Task: estimate the optB88-vdW//rev-vdW-DF2 result for SiH$_3$N(CH$_3$)$_2$ on Si-terminated tetragonal WSi$_2$(112) with 6.4 preadsorbed Br atoms per nm² (1.24 nm² of surface per periodic cell) (remark: the same calculation in rev-vdW-DF2 missed its lab check on clean surfaces; the surface itself rearranges; the layer has a lower arrangement that the search missed).
Answer: ΔE$_{ads}$ (negative for stable adsorption) -0.57 eV

Task: estimate the rev-vdW-DF2 result for Ni(CO)4 adsorbed on Si-terminated NiSi2(111) precovered with 5.2 CH3 per nm² (1.15 nm² cell).
Answer: adsorbate Ni–C bond length 1.81 angstrom and adsorbate C–O bond length 1.15 angstrom